Simulation summary

- Sr7Bi16HgO48 (space group P-31m): PBEsol ρ_calc 7.20 g cm⁻³, energy above the convex hull of competing phases 42 meV per atom